Q: What does SG4 give for the monoclinic Ti6C3N2 (110) surface (space group C2/m) (8.7 Å thick layer)?
A: The N(E) within ~0.2 eV of EF is 0.536 states/eV per atom.

Q: What does DFT-PBEsol give for the orthorhombic SnAuCa4N2 (010) surface (space group Amm2) (3.5 Å thick layer) (remark: doubtful: the cells may differ in a second way, such as a distortion that only some of them made, so their differences needn't come from the stated change)?
A: The vacuum work function is 2.66 eV.

Q: What does DFT-HSE06 give for La_Sc in cubic Zn2AgSc (space group Fm-3m) (substituted fraction x = 1/8) (remark: doubtful: it includes the strain energy of another functional's geometry)?
A: The substitution energy is 0.47 eV.

Q: What does DFT-r2SCAN give for Ge_Al in tetragonal AlGa4Fe (space group I4/mcm) (substituted fraction x = 1/4)?
A: The N(E) within ~0.4 eV of EF is 0.407 states/eV per atom, the spin polarization near the Fermi level is -41.70 %, the total spin moment per cell is 5.26 Bohr magnetons and the largest local magnetic moment (spin contribution) is 1.545 Bohr magnetons.

Task: estimate the DFT-r2SCAN result for Cs2MgBr2Cl2 (space group I4/mmm).
Answer: conduction-band effective mass 0.40 m_e

Task: estimate the DFT-r2SCAN result for triclinic In4Pd5Pt4 (space group P-1).
Answer: N(E) within ~0.4 eV of EF 0.401 states/eV per atom

Q: What does MACE-MPA-0 (machine-learned potential) give for S_P (next to 4 In) in tetragonal GaIn5P4As2 (space group P-4m2) (substituted fraction x = 1/8)?
A: The substitution energy is -0.31 eV.

Q: What does DFT-PBEsol give for TiTaPt2Al4 (space group Pmm2)?
A: The N(E) within ~0.4 eV of EF is 0.649 states/eV per atom.

Task: estimate the DFT-r2SCAN result for Sb substituting for C in 3R β-CuCNS (space group R3m) (1 in 8).
Answer: lattice parameter a 3.845 Å, length of lattice vector c 16.45 Å, average distance from the dopant site to its nearest neighbor 1.902 Å and relative change in volume per atom 2.700 %

Q: What does DFT-r2SCAN give for the rhombohedral Al2CuNi2 (11-20) surface (space group R3m) (9.3 Å thick layer)?
A: The surface energy γ is 1.71 J/m^2.

Task: estimate the DFT-r2SCAN result for cubic Rh3Ti5 (space group Im-3m).
Answer: N(E) within ~0.4 eV of EF 1.041 states/eV per atom

Q: What does DFT-HSE06 give for S substituting for O in LiLa2FeO6 (space group R-3) (8.33% S) (remark: not the ground state)?
A: The lattice parameter a is 5.577 Å, the length of lattice vector c is 13.69 Å, the avg. dopant–NN distance (2 neighbors) is 2.282 Å and the relative change in volume per atom is 8.533 %.

Task: estimate the vdW-DF2 result for Zn_Sn⁰ (4-fold site) in tetragonal Sn2Zn2Ca (space group P4/nmm) (relative to the pure elements, supercell of 30 atoms) (remark: doubtful: it includes the strain energy of another functional's geometry).
Answer: energy of formation -1.06 eV

As measured, undoped MgTiO3 (geikielite, R-3) has a band gap of 3.7 eV.
Q: What does DFT-PBEsol give for Te substituting for Ti in LiNbO3-type MgTiO3 (space group R3c) (1 in 8)?
A: The calculated largest energy gap near the Fermi level is 1.884 eV and the calculated HOMO-LUMO gap is 1.884 eV.

Q: What does SevenNet-0+D3(BJ) (machine-learned potential) give for I_Se (next to 1 Rh and 2 Sb) in a sheet of RhSbSe4 (substituted fraction x = 1/24)?
A: The substitution energy is -0.54 eV.

Q: What does HSE06+D3 give for rhombohedral SiSbSe3 (space group R-3)?
A: The lattice parameter a is 6.678 Å, the length of lattice vector c is 20.77 Å, the ρ is 4.805 g/cm³, the mean nearest-neighbour distance is 2.402 Å and the mean layer spacing is 6.922 Å.

Q: What does DFT-r2SCAN give for La2In (space group Pnma)?
A: The cell volume per atom is 33.0 Å³ per atom.

Task: estimate the PET-OMat-S (machine-learned potential) result for trigonal Cu2Li14O9 (space group P-3).
Answer: cell volume per atom 9.2 Å³ per atom

Q: What does r²SCAN+SOC give for Ta_Zr in hexagonal MnZr2Hf6 (space group P-62m) (substituted fraction x = 1/6)?
A: The N(E) within ~0.4 eV of EF is 1.065 states/eV per atom.

Q: What does DFT (LDA) give for a 2D sheet of monoclinic ordered TiS0.5Te1.5 (space group Pm) (2-layer slab)?
A: The calculated electronic band gap is 0.00 eV.

Q: What does DFT-HSE06 give for Pd_Pt in monoclinic PtBaP2 (space group P2/m) (substituted fraction x = 1/8)?
A: The N(E) within ~0.4 eV of EF is 0.074 states/eV per atom.

Task: estimate the vdW-DF3-opt2 result for the (10-10) surface of Sc6FeSe2 (space group P-62m) (12.7 Å film).
Answer: N(E) within ~0.2 eV of EF 1.011 states/eV per atom

Q: What does DFT-HSE06 give for a neutral P-on-In antisite (next to 1 N) in In4NP3 (space group Pmm2) (32-atom cell)?
A: The calculated largest energy gap near the Fermi level is 0.576 eV and the calculated HOMO-LUMO gap is 0.576 eV.

Q: What does HISS give for a thin (101)-oriented layer of Cu3AgPd2 (t_film ≈ 8 Å, surface ∥ parent {310}_cubic, outermost Cu → Au)?
A: The calculated electronic band gap is 0.00 eV.